DFT results

With HSE06, we obtain for a threefold-coordinated Ga with a dangling bond, bonded to two As and one O, near the interface of Al<sub>2</sub>O<sub>3</sub> on the Ga-terminated GaAs(001) surface (0.5 Å into the GaAs from interface 2, the lower cation-terminated (001) face of GaAs against Al2O3, total charge 0, reaction: Ga• + HF → Ga-F + H) (remark: one path at one site in one model; not checked against measurements) a reaction energy ΔE<sub>r</sub> with non-interacting reactants and non-interacting products of 0.51 eV.

Calculations on Y solute at the Σ13 (510)/[001] symmetrical tilt grain boundary of bcc Mo (one solute atom per 0.76 nm²) with r²SCAN (remark: this method missed its lab check) yield an energy change on moving the solute from a substitutional site in bulk Mo to the most stable segregation site of -2.25 eV.

Calculations on a Re-for-Al substitution (Re<sub>Al</sub>) in corundum (aluminum oxide) (net spin 3 μB at charge +1 and 2 μB at charge 0) with r²SCAN (remark: such barriers missed their lab check, and real ones can be far lower) yield a Marcus barrier for electron capture in charge state +1 of 0.97 eV, a classical activation energy for hole capture at charge 0, from the CC diagram of 2.17 eV and an activation barrier for capture of a hole at charge 0, Marcus model of 2.14 eV.

With LAK on r2SCAN geometries, we obtain for an O atom (bonded to 3 In and 1 Zn at 2.02 to 2.25 Å) in amorphous multicomponent oxide with In, Ga and Zn cations in a mole ratio of 4:1:1 (defect-free, quenched sample 5) (remark: such values missed their lab check; a learned potential made the glass) a NQCC C_Q for ¹⁷O of -1.52 MHz.